Computed values

With HSEsol, we obtain for rhombohedral AgAuCl2 (R-3m, no. 166) (remark: without LO-TO splitting) a highest phonon wavenumber at q = 0 (without LO–TO splitting) of 349 cm^-1.
With Boltzmann equation in r2SCAN, we obtain for monoclinic LaScSi2O4N2 (C2/c, no. 15) (temperature: 300) an orientationally averaged κ_lat at 300 K from r2SCAN of 8.2 W/(m K), a lattice thermal conductivity along the least conductive direction at 300 K (BTE, r2SCAN) of 6.79 W/(m K), a max-to-min anisotropy ratio of the phonon thermal conductivity at 300 K from r²SCAN BTE calculations of 1.48, an average phonon linewidth-to-frequency ratio at 300 K from the Boltzmann transport equation with r2SCAN of 1.19 % and a fraction of the phonon thermal conductivity carried by interband tunneling at 300 K (r2SCAN BTE) of 5.23 %.
Calculations on CsSrBiO3 (P213) with r²SCAN yield a formation energy per atom of -1.87 eV atom⁻¹.
Calculations on monoclinic Se5S (C2/c, no. 15) with r2SCAN+rVV10 yield a crystal density of 4.27 g cm⁻³, an E_hull (compound itself excluded from the hull) of 40 meV atom⁻¹ and a cohesive energy (E_coh) of 2.72 eV atom⁻¹.
Calculations on tetragonal B5CN4 (I-4, no. 82) with isotropic Eliashberg theory in PBEsol yield a superconducting transition temperature from isotropic Eliashberg theory of 42.9 K.
Calculations on cubic AlHf4Se4S4 (F-43m, no. 216) with r2SCAN+rVV10, for the best-conducting or the mean polarisation yield a ħω at interband Im ε = 1 (best-conducting or mean polarization) of 0.35 eV.
Calculations on the (01-18) facet of rhombohedral LuTi2B4C (R-3m, no. 166) with r²SCAN yield a work function Φ of 3.96 eV.
With a model fitted to full electron-phonon transport (PBEsol, on bands fitted to HSE06's), we obtain for luzonite Ga3AlAs4 (P-43m) an optimal orientation-averaged n-type S²σ from a model fitted to full e-ph matrix elements of 20 μW/(cm K²).
With HSE, we obtain for monoclinic mercuric sulfide (C2/c, no. 15) a calculated smallest direct band-gap energy Eg,dir of 2.29 eV. Experiment gives HgS (hexagonal, P3121) a band gap of 2.0 eV (300 K).
Calculations on tetragonal LiCrTe2 (I41/amd, no. 141) with r²SCAN yield a formation energy per atom of -0.63 eV atom⁻¹.
With rev-vdW-DF2, we obtain for triclinic B9C2N9 (P1, no. 1) a formation energy per atom of -1.16 eV atom⁻¹.
Calculations on tetragonal V5NiSi2 (P-4m2, no. 115) with GGA-PBEsol yield a crystal density of 6.28 g cm⁻³, an E_hull (compound itself excluded from the hull) of 34 meV atom⁻¹ and a DOS at EF of 1.29 per eV per atom.
With r2SCAN+rVV10, we obtain for trigonal Be4GeTe5 (P3m1, no. 156) (temperature: 300) a lattice thermal conductivity along the most conductive direction at 300 K (BTE, r2SCAN) of 17.25 W/(m K), a direction-averaged phonon thermal conductivity of the isotopically pure crystal at 300 K from the Boltzmann transport equation with r2SCAN of 15.17 W/(m K), a four-phonon contribution to the total scattering rate of heat-carrying phonons at 300 K (BTE, r2SCAN) of 12.0 %, a phonon mean free path at which the normalized cumulative κL reaches 0.5 (BTE with r2SCAN, T = 300 K) of 51.4 nm, a r2SCAN-BTE κl ∥ a at 300 K of 17.25 W/(m K) and a κL along b at 300 K (r2SCAN, phonon BTE) of 17.25 W/(m K).
Calculations on the (001) surface of Rb3Zn4As4Br (P4/mmm) with GGA-PBEsol yield a work function Φ of 1.91 eV.
Calculations on monoclinic BiSbB6O12 (P2, no. 3) with r2SCANh yield a magnetic moment per atom of 0.00 μB/atom.
With r2SCAN+rVV10, we obtain for YAsO3 (P21/c) a formation energy per atom of -2.66 eV atom⁻¹.